Task: estimate the DFT (PBE) result for the (010) facet of GeZrO4 (P21/m, No. 11) (7.4 Å film).
Answer: conduction band minimum below the vacuum level 3.8 eV

Task: estimate the MACE-MPA-0 (machine-learned potential) result for Hf2ZrSnO8 (I-42m, No. 121).
Answer: formation enthalpy -3.1 eV/atom

Task: estimate the MACE-MPA-0 (machine-learned potential) result for InGaAl2N4 (Pm, No. 6).
Answer: formation enthalpy -0.8 eV/atom

Task: estimate the r2SCAN meta-GGA result for a neutral oxygen vacancy (V_O) (next to 1 Cd and 3 Zn) in MgCdZn4O6 (Pmm2, No. 25) (24-atom cell).
Answer: calculated largest gap near E_F 1.451 eV and calculated ε(lowest unoccupied) − ε(highest occupied) 1.451 eV

Q: What does r2SCAN meta-GGA give for the (100) facet of NaMnP (P4/nmm, No. 129) (11.1 Å film) (remark: doubtful: it includes the strain energy of another functional's geometry)?
A: The surface energy per unit area is 0.8 J/m².

Q: What does DFT (PBE) give for yttrium incorporated on the lanthanum sublattice (Y_La) (site 2 of 2) in La3Al11 (C2/m, No. 12) (1 in 6)?
A: The N(E) within ~0.4 eV of E_F is 0.336 states/eV per atom.

Q: What does DFT (PBEsol) give for cubic BaZrO3 (Pm-3m, No. 221)?
A: The unit cell dimension a is 4.182 Å.
As measured, it has a = 4.192 Å (cubic perovskite).

Task: estimate the DFT (PBE) result for Zr substituting for Ca in LiCa2Mg (Fm-3m) (1 in 16).
Answer: unit cell dimension a 7.872 Å, ⟨d_NN⟩ (dopant site, 8-fold coordination) 3.202 Å and lattice volume change on a per-atom basis -3.047 %